Calculated properties

CH$_2$N$_5$⁻ binding to [Cu(H$_2$O)$_4$]⁺ in water to give [Cu(CH$_2$N$_5$)(H$_2$O)] with release of 3 H$_2$O, ligand, in any protonation state: 5-aminotetrazolate / ωB97M-V/SMD//B3LYP-D4 with 12 explicit outer waters plus a DLPNO-CCSD(T) correction found without them (remark: the same calculation in ωB97M-V/SMD missed its lab check; the method's mean absolute error on like measurements is 2.3 log units) / log10 of the complex formation constant at 25 °C: 9.7
a-SiCN:H with 39 at.% H (modeled as Si$_{36}$N$_{22}$C$_{28}$H$_{54}$), reaction Si-C + CH3OH → Si-OCH3 + H-C of one molecule with one Si-C bond, for the bond with the lowest-energy transition state found / rev-vdW-DF2 on r2SCAN+rVV10 geometries (remark: barely checked against measurements; the glass is a bond-switching model; probably about 0.2 eV too low, to judge by coupled cluster on molecules) / barrier height from the molecule's lowest-energy configuration adjacent to the bond: 1.00 eV